DFT results

At the LAK on r2SCAN geometries level, a Zn atom (neighbours O at 1.92, 1.94, 2.01 and 2.07 Å; H at 1.83 Å; nearest metal Zn at 2.90 Å; 1.83 Å from the defect) at interstitial H (charge 0; as H on metal; nearest metals Zn at 1.8 Å, Ga at 2.2 Å, Zn at 2.4 Å, Zn at 2.6 Å and Ga at 2.7 Å) in amorphous InGaZnO4 quenched at 3 K/ps (remark: a learned potential made the glass; the isotropic part lacks core polarization; this form is never the stable one in HSE06) shows a ⁶⁷Zn Fermi contact coupling constant of -47.3 MHz, a principal ⁶⁷Zn hyperfine coupling constant of smallest magnitude of -31.9 MHz, a ⁶⁷Zn hyperfine principal value (intermediate in magnitude) of -49.0 MHz and a ⁶⁷Zn hyperfine principal value (largest in magnitude) of -60.9 MHz.
According to r2SCAN meta-GGA, a Zn atom (neighbours O at 1.88, 1.93 and 2.04 Å; H at 1.74 Å; nearest metal Zn at 2.96 Å; 1.74 Å from the defect) at interstitial H (charge 0; as H on metal; nearest metals Zn at 1.7 Å, Zn at 1.7 Å, Ga at 2.8 Å, Zn at 2.8 Å and Zn at 3.1 Å) in amorphous oxide with a metal composition of In:Ga:Zn = 1:3:6 (remark: a learned potential made the glass; the structure isn't a minimum in HSE06; the isotropic part lacks core polarization; this form is never the stable one in HSE06) has a ⁶⁷Zn Fermi contact coupling constant of -60.3 MHz, a principal ⁶⁷Zn hyperfine coupling constant of smallest magnitude of -49.6 MHz, a ⁶⁷Zn hyperfine principal value (intermediate in magnitude) of -53.6 MHz and a ⁶⁷Zn hyperfine principal value (largest in magnitude) of -77.8 MHz.